DFT results

crystal & case & functional & remark & quadrupole coupling C_Q of ¹⁷O [MHz] \\
\hline
am-InGaZnO$_4$ & O atom (bonded to 1 In and 2 Ga; 2.38 Å from the defect) at interstitial H (charge -1; as H on metal; nearest metals Zn at 1.7 Å, Ga at 1.7 Å, Ga at 3.1 Å, In at 3.4 Å and In at 3.4 Å) & HSE06 on r2SCAN geometries & such values missed their lab check; a learned potential made the glass; usually not the lowest form at this charge; includes a lasting rearrangement of the glass & 5.99 \\